Within r²SCAN + Boltzmann transport with a constant mean free path, orthorhombic BaZn5 in Cmcm (r2SCAN-relaxed structure, c < b < a) (remark: not checked against measurements) is found to have a transverse orbital magnetoresistance Δρ/ρ (averaged over three axes, with field times mean free path at 100 T nm) of 3.9 %, a transverse orbital magnetoresistance Δρ/ρ (averaged over three axes, with field times mean free path at 1000 T nm) of 76 %, a longitudinal orbital magnetoresistance Δρ/ρ (averaged over three axes, with field times mean free path at 100 T nm) of 1.4 % and a longitudinal orbital magnetoresistance Δρ/ρ (averaged over three axes, with field times mean free path at 1000 T nm) of 23 %.

tetragonal SrRh2P2 in I4/mmm (structure optimized with r2SCAN) was studied in HSE06 + Boltzmann transport with a constant mean free path (remark: not checked against measurements), where its transverse orbital magnetoresistance Δρ/ρ (averaged over three axes, with field times mean free path at 100 T nm) equals 0.74 %, its transverse orbital magnetoresistance Δρ/ρ (averaged over three axes, with field times mean free path at 1000 T nm) equals 28 %, its longitudinal orbital magnetoresistance Δρ/ρ (averaged over three axes, with field times mean free path at 100 T nm) equals 0.26 % and its longitudinal orbital magnetoresistance Δρ/ρ (averaged over three axes, with field times mean free path at 1000 T nm) equals 9.3 %.

hexagonal ZrOsGe in P-62m (structure optimized with r2SCAN) was studied in PBEsol + Boltzmann transport with a constant mean free path (remark: not checked against measurements), where its transverse orbital magnetoresistance Δρ/ρ (averaged over three axes, with field times mean free path at 100 T nm) equals 1.7 %, its transverse orbital magnetoresistance Δρ/ρ (averaged over three axes, with field times mean free path at 1000 T nm) equals 52 %, its longitudinal orbital magnetoresistance Δρ/ρ (averaged over three axes, with field times mean free path at 100 T nm) equals 0.77 % and its longitudinal orbital magnetoresistance Δρ/ρ (averaged over three axes, with field times mean free path at 1000 T nm) equals 12 %.

orthorhombic Ca2Zn3Sn6 in Cmcm (r2SCAN-optimized geometry with lattice parameters c < a < b) was studied in r²SCAN + Boltzmann transport with a constant mean free path (remark: not checked against measurements), where its transverse orbital magnetoresistance Δρ/ρ (averaged over three axes, with field times mean free path at 100 T nm) equals 9.9 %, its transverse orbital magnetoresistance Δρ/ρ (averaged over three axes, with field times mean free path at 1000 T nm) equals 190 %, its longitudinal orbital magnetoresistance Δρ/ρ (averaged over three axes, with field times mean free path at 100 T nm) equals 4.4 % and its longitudinal orbital magnetoresistance Δρ/ρ (averaged over three axes, with field times mean free path at 1000 T nm) equals 53 %.

Within HSE06 + Boltzmann transport with a constant mean free path, Pt5InAs in P4/mmm (r2SCAN structure) (remark: not checked against measurements) is found to have a transverse orbital magnetoresistance Δρ/ρ (averaged over three axes, with field times mean free path at 100 T nm) of 1.0 %, a transverse orbital magnetoresistance Δρ/ρ (averaged over three axes, with field times mean free path at 1000 T nm) of 42 %, a longitudinal orbital magnetoresistance Δρ/ρ (averaged over three axes, with field times mean free path at 100 T nm) of 0.29 % and a longitudinal orbital magnetoresistance Δρ/ρ (averaged over three axes, with field times mean free path at 1000 T nm) of 11 %.

Ba3Rh4Ge16 in I4/mmm (r2SCAN structure) was studied in r²SCAN + Boltzmann transport with a constant mean free path (remark: not checked against measurements), where its transverse orbital magnetoresistance Δρ/ρ (averaged over three axes, with field times mean free path at 100 T nm) equals 8.0 %, its transverse orbital magnetoresistance Δρ/ρ (averaged over three axes, with field times mean free path at 1000 T nm) equals 160 %, its longitudinal orbital magnetoresistance Δρ/ρ (averaged over three axes, with field times mean free path at 100 T nm) equals 3.3 % and its longitudinal orbital magnetoresistance Δρ/ρ (averaged over three axes, with field times mean free path at 1000 T nm) equals 37 %.

Rb2Zn5Sb4 in Cmcm (r2SCAN structure, axes b < a < c) was studied in PBEsol + Boltzmann transport with a constant mean free path (remark: not checked against measurements; without dispersion, so weakly bound layers or chains may lie too far apart; its Fermi surface is small, so slight doping could change this greatly; it has a gap, or nearly one, in some functional, so may be no metal), where its transverse orbital magnetoresistance Δρ/ρ (averaged over three axes, with field times mean free path at 100 T nm) equals 4.2 %, its transverse orbital magnetoresistance Δρ/ρ (averaged over three axes, with field times mean free path at 1000 T nm) equals 160 %, its longitudinal orbital magnetoresistance Δρ/ρ (averaged over three axes, with field times mean free path at 100 T nm) equals 0.46 % and its longitudinal orbital magnetoresistance Δρ/ρ (averaged over three axes, with field times mean free path at 1000 T nm) equals 3.2 %.

Within PBEsol + Boltzmann transport with a constant mean free path, ScCo2Si2 in I4/mmm (r2SCAN structure) (remark: not checked against measurements) is found to have a transverse orbital magnetoresistance Δρ/ρ (averaged over three axes, with field times mean free path at 100 T nm) of 0.54 %, a transverse orbital magnetoresistance Δρ/ρ (averaged over three axes, with field times mean free path at 1000 T nm) of 18 %, a longitudinal orbital magnetoresistance Δρ/ρ (averaged over three axes, with field times mean free path at 100 T nm) of 0.21 % and a longitudinal orbital magnetoresistance Δρ/ρ (averaged over three axes, with field times mean free path at 1000 T nm) of 9.7 %.

Zr5Sn3S in P63/mcm (r2SCAN structure) was studied in LAK + Boltzmann transport with a constant mean free path (remark: not checked against measurements), where its transverse orbital magnetoresistance Δρ/ρ (averaged over three axes, with field times mean free path at 100 T nm) equals 2.9 %, its transverse orbital magnetoresistance Δρ/ρ (averaged over three axes, with field times mean free path at 1000 T nm) equals 61 %, its longitudinal orbital magnetoresistance Δρ/ρ (averaged over three axes, with field times mean free path at 100 T nm) equals 1.6 % and its longitudinal orbital magnetoresistance Δρ/ρ (averaged over three axes, with field times mean free path at 1000 T nm) equals 28 %.

A15 Nb3Bi (structure optimized with r2SCAN) was studied in r²SCAN + Boltzmann transport with a constant mean free path (remark: not checked against measurements), where its transverse orbital magnetoresistance Δρ/ρ (averaged over three axes, with field times mean free path at 100 T nm) equals 7.0 %, its transverse orbital magnetoresistance Δρ/ρ (averaged over three axes, with field times mean free path at 1000 T nm) equals 120 %, its longitudinal orbital magnetoresistance Δρ/ρ (averaged over three axes, with field times mean free path at 100 T nm) equals 2.8 % and its longitudinal orbital magnetoresistance Δρ/ρ (averaged over three axes, with field times mean free path at 1000 T nm) equals 31 %.

rock-salt YS in Fm-3m (structure optimized with r2SCAN) was studied in PBEsol + Boltzmann transport with a constant mean free path (remark: not checked against measurements), where its transverse orbital magnetoresistance Δρ/ρ (averaged over three axes, with field times mean free path at 100 T nm) equals 0.56 %, its transverse orbital magnetoresistance Δρ/ρ (averaged over three axes, with field times mean free path at 1000 T nm) equals 10 %, its longitudinal orbital magnetoresistance Δρ/ρ (averaged over three axes, with field times mean free path at 100 T nm) equals 0.28 % and its longitudinal orbital magnetoresistance Δρ/ρ (averaged over three axes, with field times mean free path at 1000 T nm) equals 2.3 %.

L21 Au2ZrIn (structure optimized with r2SCAN) was studied in r²SCAN + Boltzmann transport with a constant mean free path (remark: not checked against measurements), where its transverse orbital magnetoresistance Δρ/ρ (averaged over three axes, with field times mean free path at 100 T nm) equals 0.37 %, its transverse orbital magnetoresistance Δρ/ρ (averaged over three axes, with field times mean free path at 1000 T nm) equals 8.1 %, its longitudinal orbital magnetoresistance Δρ/ρ (averaged over three axes, with field times mean free path at 100 T nm) equals 0.35 % and its longitudinal orbital magnetoresistance Δρ/ρ (averaged over three axes, with field times mean free path at 1000 T nm) equals 7.2 %.

Within PBEsol + Boltzmann transport with a constant mean free path, RhZn13 in C2/m (r2SCAN structure, axes c < b < a) (remark: not checked against measurements) is found to have a transverse orbital magnetoresistance Δρ/ρ (averaged over three axes, with field times mean free path at 100 T nm) of 2.9 %, a transverse orbital magnetoresistance Δρ/ρ (averaged over three axes, with field times mean free path at 1000 T nm) of 53 %, a longitudinal orbital magnetoresistance Δρ/ρ (averaged over three axes, with field times mean free path at 100 T nm) of 1.3 % and a longitudinal orbital magnetoresistance Δρ/ρ (averaged over three axes, with field times mean free path at 1000 T nm) of 25 %.

Within r²SCAN + SOC + Boltzmann transport with a constant mean free path, rhombohedral Pd3Pb2Se2 in R-3m (structure optimized with r2SCAN) (remark: not checked against measurements) is found to have a transverse orbital magnetoresistance Δρ/ρ (averaged over three axes, with field times mean free path at 100 T nm) of 2.5 %, a transverse orbital magnetoresistance Δρ/ρ (averaged over three axes, with field times mean free path at 1000 T nm) of 86 %, a longitudinal orbital magnetoresistance Δρ/ρ (averaged over three axes, with field times mean free path at 100 T nm) of 1.0 % and a longitudinal orbital magnetoresistance Δρ/ρ (averaged over three axes, with field times mean free path at 1000 T nm) of 20 %.

orthorhombic Na2HgPb in Cmcm (r2SCAN-relaxed structure, c < b < a) was studied in r²SCAN + SOC + Boltzmann transport with a constant mean free path (remark: not checked against measurements), where its transverse orbital magnetoresistance Δρ/ρ (averaged over three axes, with field times mean free path at 100 T nm) equals 5.2 %, its transverse orbital magnetoresistance Δρ/ρ (averaged over three axes, with field times mean free path at 1000 T nm) equals 180 %, its longitudinal orbital magnetoresistance Δρ/ρ (averaged over three axes, with field times mean free path at 100 T nm) equals 2.2 % and its longitudinal orbital magnetoresistance Δρ/ρ (averaged over three axes, with field times mean free path at 1000 T nm) equals 42 %.

Within HSE06 + Boltzmann transport with a constant mean free path, orthorhombic TaNiB in Cmcm (r2SCAN-optimized geometry with lattice parameters c < a < b) (remark: not checked against measurements) is found to have a transverse orbital magnetoresistance Δρ/ρ (averaged over three axes, with field times mean free path at 100 T nm) of 1.6 %, a transverse orbital magnetoresistance Δρ/ρ (averaged over three axes, with field times mean free path at 1000 T nm) of 53 %, a longitudinal orbital magnetoresistance Δρ/ρ (averaged over three axes, with field times mean free path at 100 T nm) of 0.67 % and a longitudinal orbital magnetoresistance Δρ/ρ (averaged over three axes, with field times mean free path at 1000 T nm) of 15 %.

Within LAK + Boltzmann transport with a constant mean free path, orthorhombic Nb4B3C2 in Cmcm (r2SCAN-optimized geometry with lattice parameters c < a < b) (remark: not checked against measurements) is found to have a transverse orbital magnetoresistance Δρ/ρ (averaged over three axes, with field times mean free path at 100 T nm) of 4.5 %, a transverse orbital magnetoresistance Δρ/ρ (averaged over three axes, with field times mean free path at 1000 T nm) of 90 %, a longitudinal orbital magnetoresistance Δρ/ρ (averaged over three axes, with field times mean free path at 100 T nm) of 2.2 % and a longitudinal orbital magnetoresistance Δρ/ρ (averaged over three axes, with field times mean free path at 1000 T nm) of 22 %.

tetragonal LuRu2Si2 in I4/mmm (structure optimized with r2SCAN) was studied in PBEsol + Boltzmann transport with a constant mean free path (remark: not checked against measurements), where its transverse orbital magnetoresistance Δρ/ρ (averaged over three axes, with field times mean free path at 100 T nm) equals 0.45 %, its transverse orbital magnetoresistance Δρ/ρ (averaged over three axes, with field times mean free path at 1000 T nm) equals 17 %, its longitudinal orbital magnetoresistance Δρ/ρ (averaged over three axes, with field times mean free path at 100 T nm) equals 0.18 % and its longitudinal orbital magnetoresistance Δρ/ρ (averaged over three axes, with field times mean free path at 1000 T nm) equals 8.4 %.

B2 YIn in Pm-3m (structure optimized with r2SCAN) was studied in LAK + Boltzmann transport with a constant mean free path (remark: not checked against measurements), where its transverse orbital magnetoresistance Δρ/ρ (averaged over three axes, with field times mean free path at 100 T nm) equals 0.79 %, its transverse orbital magnetoresistance Δρ/ρ (averaged over three axes, with field times mean free path at 1000 T nm) equals 50 %, its longitudinal orbital magnetoresistance Δρ/ρ (averaged over three axes, with field times mean free path at 100 T nm) equals 0.13 % and its longitudinal orbital magnetoresistance Δρ/ρ (averaged over three axes, with field times mean free path at 1000 T nm) equals 3.3 %.

Within r²SCAN + Boltzmann transport with a constant mean free path, orthorhombic SrNi5P3 in Cmcm (r2SCAN-relaxed structure, a < c < b) (remark: not checked against measurements) is found to have a transverse orbital magnetoresistance Δρ/ρ (averaged over three axes, with field times mean free path at 100 T nm) of 2.5 %, a transverse orbital magnetoresistance Δρ/ρ (averaged over three axes, with field times mean free path at 1000 T nm) of 61 %, a longitudinal orbital magnetoresistance Δρ/ρ (averaged over three axes, with field times mean free path at 100 T nm) of 1.2 % and a longitudinal orbital magnetoresistance Δρ/ρ (averaged over three axes, with field times mean free path at 1000 T nm) of 17 %.

orthorhombic CaCd2 in Imma (r2SCAN-relaxed structure, a < b < c) was studied in PBEsol + Boltzmann transport with a constant mean free path (remark: not checked against measurements), where its transverse orbital magnetoresistance Δρ/ρ (averaged over three axes, with field times mean free path at 100 T nm) equals 3.4 %, its transverse orbital magnetoresistance Δρ/ρ (averaged over three axes, with field times mean free path at 1000 T nm) equals 70 %, its longitudinal orbital magnetoresistance Δρ/ρ (averaged over three axes, with field times mean free path at 100 T nm) equals 1.8 % and its longitudinal orbital magnetoresistance Δρ/ρ (averaged over three axes, with field times mean free path at 1000 T nm) equals 32 %.

cubic Laves phase LaPt2 (structure optimized with r2SCAN) was studied in HSE06 + Boltzmann transport with a constant mean free path (remark: not checked against measurements), where its transverse orbital magnetoresistance Δρ/ρ (averaged over three axes, with field times mean free path at 100 T nm) equals 1.7 %, its transverse orbital magnetoresistance Δρ/ρ (averaged over three axes, with field times mean free path at 1000 T nm) equals 65 %, its longitudinal orbital magnetoresistance Δρ/ρ (averaged over three axes, with field times mean free path at 100 T nm) equals 0.58 % and its longitudinal orbital magnetoresistance Δρ/ρ (averaged over three axes, with field times mean free path at 1000 T nm) equals 14 %.

Os2Al3 in I4/mmm (r2SCAN structure) was studied in LAK + Boltzmann transport with a constant mean free path (remark: not checked against measurements), where its transverse orbital magnetoresistance Δρ/ρ (averaged over three axes, with field times mean free path at 100 T nm) equals 0.42 %, its transverse orbital magnetoresistance Δρ/ρ (averaged over three axes, with field times mean free path at 1000 T nm) equals 21 %, its longitudinal orbital magnetoresistance Δρ/ρ (averaged over three axes, with field times mean free path at 100 T nm) equals 0.12 % and its longitudinal orbital magnetoresistance Δρ/ρ (averaged over three axes, with field times mean free path at 1000 T nm) equals 7.0 %.

Within LAK + Boltzmann transport with a constant mean free path, orthorhombic YRhB4 in Pbam (r2SCAN-optimized geometry with lattice parameters c < a < b) (remark: not checked against measurements) is found to have a transverse orbital magnetoresistance Δρ/ρ (averaged over three axes, with field times mean free path at 100 T nm) of 1.5 %, a transverse orbital magnetoresistance Δρ/ρ (averaged over three axes, with field times mean free path at 1000 T nm) of 61 %, a longitudinal orbital magnetoresistance Δρ/ρ (averaged over three axes, with field times mean free path at 100 T nm) of 0.57 % and a longitudinal orbital magnetoresistance Δρ/ρ (averaged over three axes, with field times mean free path at 1000 T nm) of 11 %.

Within r²SCAN + SOC + Boltzmann transport with a constant mean free path, orthorhombic Ta2NiSe5 in Cmcm (r2SCAN-relaxed structure, a < b < c) (remark: not checked against measurements; without dispersion, so weakly bound layers or chains may lie too far apart) is found to have a transverse orbital magnetoresistance Δρ/ρ (averaged over three axes, with field times mean free path at 100 T nm) of 6.6 %, a transverse orbital magnetoresistance Δρ/ρ (averaged over three axes, with field times mean free path at 1000 T nm) of 150 %, a longitudinal orbital magnetoresistance Δρ/ρ (averaged over three axes, with field times mean free path at 100 T nm) of 2.8 % and a longitudinal orbital magnetoresistance Δρ/ρ (averaged over three axes, with field times mean free path at 1000 T nm) of 19 %.

orthorhombic Ca2Hg in Pnma (r2SCAN cell and atomic positions, with c > a > b) was studied in PBEsol + Boltzmann transport with a constant mean free path (remark: not checked against measurements), where its transverse orbital magnetoresistance Δρ/ρ (averaged over three axes, with field times mean free path at 100 T nm) equals 3.3 %, its transverse orbital magnetoresistance Δρ/ρ (averaged over three axes, with field times mean free path at 1000 T nm) equals 57 %, its longitudinal orbital magnetoresistance Δρ/ρ (averaged over three axes, with field times mean free path at 100 T nm) equals 2.0 % and its longitudinal orbital magnetoresistance Δρ/ρ (averaged over three axes, with field times mean free path at 1000 T nm) equals 30 %.

Y2CoGa8 in P4/mmm (r2SCAN structure) was studied in LAK + Boltzmann transport with a constant mean free path (remark: not checked against measurements), where its transverse orbital magnetoresistance Δρ/ρ (averaged over three axes, with field times mean free path at 100 T nm) equals 2.6 %, its transverse orbital magnetoresistance Δρ/ρ (averaged over three axes, with field times mean free path at 1000 T nm) equals 57 %, its longitudinal orbital magnetoresistance Δρ/ρ (averaged over three axes, with field times mean free path at 100 T nm) equals 1.2 % and its longitudinal orbital magnetoresistance Δρ/ρ (averaged over three axes, with field times mean free path at 1000 T nm) equals 13 %.

hexagonal SrGaSn in P6_3/mmc (structure optimized with r2SCAN) was studied in r²SCAN + SOC + Boltzmann transport with a constant mean free path (remark: not checked against measurements), where its transverse orbital magnetoresistance Δρ/ρ (averaged over three axes, with field times mean free path at 100 T nm) equals 2.5 %, its transverse orbital magnetoresistance Δρ/ρ (averaged over three axes, with field times mean free path at 1000 T nm) equals 56 %, its longitudinal orbital magnetoresistance Δρ/ρ (averaged over three axes, with field times mean free path at 100 T nm) equals 0.27 % and its longitudinal orbital magnetoresistance Δρ/ρ (averaged over three axes, with field times mean free path at 1000 T nm) equals 5.5 %.

Within PBEsol + Boltzmann transport with a constant mean free path, cubic La4As3 in I-43d (structure optimized with r2SCAN) (remark: not checked against measurements; without dispersion, so weakly bound layers or chains may lie too far apart) is found to have a transverse orbital magnetoresistance Δρ/ρ (averaged over three axes, with field times mean free path at 100 T nm) of 2.6 %, a transverse orbital magnetoresistance Δρ/ρ (averaged over three axes, with field times mean free path at 1000 T nm) of 70 %, a longitudinal orbital magnetoresistance Δρ/ρ (averaged over three axes, with field times mean free path at 100 T nm) of 1.4 % and a longitudinal orbital magnetoresistance Δρ/ρ (averaged over three axes, with field times mean free path at 1000 T nm) of 14 %.

Within r²SCAN + SOC + Boltzmann transport with a constant mean free path, orthorhombic Lu3Ru2Ge3 in Cmcm (r2SCAN-relaxed structure, a < b < c) (remark: not checked against measurements) is found to have a transverse orbital magnetoresistance Δρ/ρ (averaged over three axes, with field times mean free path at 100 T nm) of 2.0 %, a transverse orbital magnetoresistance Δρ/ρ (averaged over three axes, with field times mean free path at 1000 T nm) of 53 %, a longitudinal orbital magnetoresistance Δρ/ρ (averaged over three axes, with field times mean free path at 100 T nm) of 0.45 % and a longitudinal orbital magnetoresistance Δρ/ρ (averaged over three axes, with field times mean free path at 1000 T nm) of 8.7 %.

monoclinic La4B4Cl5 in C2/m (r2SCAN-optimized geometry with lattice parameters b < c < a) was studied in PBEsol + Boltzmann transport with a constant mean free path (remark: not checked against measurements), where its transverse orbital magnetoresistance Δρ/ρ (averaged over three axes, with field times mean free path at 100 T nm) equals 1.9 %, its transverse orbital magnetoresistance Δρ/ρ (averaged over three axes, with field times mean free path at 1000 T nm) equals 70 %, its longitudinal orbital magnetoresistance Δρ/ρ (averaged over three axes, with field times mean free path at 100 T nm) equals 1.3 % and its longitudinal orbital magnetoresistance Δρ/ρ (averaged over three axes, with field times mean free path at 1000 T nm) equals 29 %.

Within r²SCAN + SOC + Boltzmann transport with a constant mean free path, orthorhombic Lu3Cu4Ge4 in Immm (r2SCAN-relaxed structure, a < b < c) (remark: not checked against measurements) is found to have a transverse orbital magnetoresistance Δρ/ρ (averaged over three axes, with field times mean free path at 100 T nm) of 1.5 %, a transverse orbital magnetoresistance Δρ/ρ (averaged over three axes, with field times mean free path at 1000 T nm) of 37 %, a longitudinal orbital magnetoresistance Δρ/ρ (averaged over three axes, with field times mean free path at 100 T nm) of 0.47 % and a longitudinal orbital magnetoresistance Δρ/ρ (averaged over three axes, with field times mean free path at 1000 T nm) of 8.3 %.